Compound & Space group & Case & Functional & Remark & Result \\
\hline
SiH2(NHtBu)2 adsorbed on bare wurtzite ZnO(10-10) & - & coverage 0.54 per nm², reacted: split into SiC8H21N2 (on O and Zn) and H (on Zn), 1 Si-H bond opened & HSE06-D3//r2SCAN+rVV10 & not checked against measurements; other products may be lower & reactive chemisorption energy, gas-phase reference (negative = exothermic) -3.20 eV \\
In0.5Ga0.5As (110) surface, bare before adsorption, with 4.1 × 10¹⁴ Cl atoms/cm² adsorbed & - & 1.46 nm² supercell & RPBE//r2SCAN+rVV10 & a rebuilt layer, which a real surface needn't reach; r2SCAN+rVV10 missed its lab check on level shifts; the alloy is an ordered stand-in & E_vac(modified) − E_vac(unmodified), each relative to the potential deep in the slab 1.26 eV \\
Si3H8 on the Co/Si-terminated (100) surface of CoSi at an initial Cl coverage of 8.5 atoms nm⁻² & - & supercell area of 1.17 nm² & rev-vdW-DF2 & the surface itself rearranges; it may split as it lands & q_Bader(ads) 0.01 e; ΔΦ_ads 0.02 eV; top harmonic vibrational frequency of the adsorbed species 2166 cm⁻¹ \\
W2C & P-31m & interstitial In & optB86b-vdW on r2SCAN geometries & not checked against measurements & dissolution energy of In, referenced to bulk In 7.56 eV \\
pristine cobalt (0001) substrate & - & C atom (in C3H9Si; bonded to 3 H and Si; one of 3 alike) of the adsorbed product of the step SiHMe3 → SiMe3* + H*, coverage 1.19 × 10¹⁴ cm⁻² & PBEsol ΔSCF on r2SCAN+rVV10 geometries & its lab check passed, but had no case like this; the product may have lower forms & C 1s core-level binding energy (CLBE, Fermi-level reference, aligned to one measured peak) 283.42 eV \\
hydroxyl-terminated beta-Ga2O3 (010) surface carrying 5.8 OH/nm² at terminal sites and 5.8 OH/nm² at bridging sites & - & C atom (in C6H18N3Zr; bonded to 3 H and N; one of 6 alike) of the adsorbed product of the step O-H* + Zr(NMe2)4 → O-Zr(NMe2)3* + HNMe2, coverage 0.73 × 10¹⁴ cm⁻² & r2SCAN on r2SCAN+rVV10 geometries & the product may have lower forms & Bader atomic charge q(C) in the electronic ground state 0.40 e; Bader charge on core-ionised C, counting the hole's positive charge -0.75 e; core-hole-induced increase in the adsorbate's Bader electron count (overestimates CT) 0.16; range (max − min) of C 1s shifts over like atoms in the initial-state approximation 0.57 eV \\
gas-phase dissociative electron attachment e⁻ + Sc(NH2)(OEt)2 → Sc(NH2)(OEt) + OEt⁻ & - & - & B2GP-PLYP-D3(BJ)//ωB97X-D3(BJ) & not checked against measurements & reaction threshold energy from thermochemistry at 0 K 3.47 eV \\
MgO & Fm-3m & Sc on Mg's site next to a vacancy of O, charge 0, spin 1/2, about C2v symmetry, nucleus: Mg with 5 O at 2.07 to 2.14 Å, 2.93 Å from the atom with the most spin, mean of 2 alike & HSE06 & the isotropic part lacks core polarization & magnesium-25 hyperfine interaction along the principal axis of weakest coupling -19.2 MHz; principal value of A(²⁵Mg) with the second-largest magnitude -19.2 MHz; ²⁵Mg HFC principal component Aii (largest in magnitude) -23.6 MHz \\
monolayer SnSe2 on a polar monolayer of CuBiP2Se6 & - & √3×√3 on 1×1 cells, rotated by 30°, the polar layer strained to fit, the polar layer's dipole towards SnSe2, which lies on its side with the Cu & optB86b-vdW & not checked against measurements & E_VBM − E_vac (top side) -5.870 eV; energy of the conduction band bottom with the top-side vacuum level set to zero -5.352 eV \\
TaN & Fm-3m & cleavage on the (111) plane, cut between atomic planes 1.27 Å apart, with Ta outermost on one side and N on the other & RPBE on rescaled r2SCAN geometries & not checked against measurements; in r2SCAN the structure is unstable, or nearly so, even before it's strained; may depend on the slab's thickness; the slab may have begun to change phase, so it may depend on the thickness; the clean faces are a reconstruction, which may need heat to form; the slab has begun to turn into another phase & relaxed work of separation W_sep in the 1×1 surface cell (both surfaces combined) 2.25 J/m^2 \\
monoclinic HfO2 & P2_1/c & Cu interstitial defect adjacent to In at the Hf position, lowest-energy configuration for each charge state & r2SCAN & not checked against measurements & minimum principal component of the elastic dipole tensor for q = 0 (positive = expansive) 7.8 eV; intermediate eigenvalue of the elastic dipole tensor in charge state 0 (positive for lattice expansion) 9.6 eV; largest eigenvalue of the defect force-dipole tensor at charge 0 (positive when the defect expands the lattice) 14.6 eV \\
ZrO2 & Pca2_1 & polar orthorhombic phase (b < c < a), tension in the [100] direction, other stresses zero & r2SCAN & - & deformation energy ΔE at 1% strain in tension 1.0 meV per atom; deformation energy ΔE at 2.5% strain in tension 6.0 meV per atom; deformation energy ΔE at 3.8% strain in tension 12.8 meV per atom; deformation energy ΔE at 4.4% strain in tension 16.9 meV per atom; deformation energy ΔE at 5% strain in tension 21.1 meV per atom; deformation energy ΔE at 5.3% strain in tension 23.3 meV per atom \\
amorphous SiO2 with 4.1 OH per nm² & - & etch step (*O)3SiF + HF(g) + MeOH(g) → (*O)2SiF2 + *OH + CH3OH(g) (HF breaking the Si-O back bond, with MeOH as the proton's relay), at the Si that starts bonded to F at 1.58, O at 1.60, O at 1.61 and O at 1.63 Å, whose 1.63 Å bond breaks, 1.45 nm² cell & r2SCAN+rVV10 & this method missed its lab check on barriers; one patch of a glass that a learned potential made; one site of one small amorphous model; the reference surface relaxed to a lower form; the surface is metastable, as it has a lower form & intrinsic activation barrier (referenced to the adsorbed reactants) 0.65 eV; transition-state energy relative to the separated reactants -0.75 eV; backward barrier from the surface-bound products 1.35 eV; overall reaction barrier, taken as the greatest climb from any state to a later one on the energy profile including desorption 0.72 eV \\
a-In–Ga–Zn–O with cation ratio In:Ga:Zn = 2:1:2 & - & 12 O atoms (those within 4 Å of the defect) at an O vacancy (charge +2; the missing O was bonded to 3 In; nearest metals In at 2.3 Å, In at 2.4 Å, In at 2.5 Å, Zn at 3.2 Å and In at 3.4 Å) & r2SCAN & not checked against measurements; a learned potential made the glass; includes a lasting rearrangement of the glass; without the cell's charged background, about 0.2 eV higher per unit of positive charge & site-averaged initial-state O 1s CLBE shift relative to the same sites without the defect 0.35 eV \\
the gas-phase protolysis WCl6 + CH3SH → W(CH3S)Cl5 + HCl & - & - & transition-state theory with Eckart tunneling on PW6B95-D3(BJ)//ωB97X-D3(BJ) (ωB97X-V for some structures) & the same calculation in ωB97M-V missed its lab check on rates & log10(k∞/cm³ molecule⁻¹ s⁻¹) at 100 °C -25.6; log10(k∞/cm³ molecule⁻¹ s⁻¹) at 200 °C -23.1; log10(k∞/cm³ molecule⁻¹ s⁻¹) at 300 °C -21.4; log10(k∞/cm³ molecule⁻¹ s⁻¹) at 400 °C -20.2 \\
PtSi & Pnma & rearranged defect that began as C on Pt's site & PBEsol & the crystal distorts easily, so it may depend on the cell; a host atom left its site as it relaxed & relaxation volume V_rel calculated with a supercell of 192 lattice sites -2.2 Å³; minimum interatomic distance between the defect atom and Si 1.85 Å; distance between the C defect atom and the centre of its original site 0.97 Å; Bader charge of the C defect atom -2.41 e \\